Calculated properties

| Formula | Space group | System | Theory | Surface energy [J/m²] |
|---|---|---|---|---|
| Zr₅Al₂C₃ (zirconium aluminum carbide) | R-3m, No. 166 | (01-12) facet | r2SCAN | 1.80 |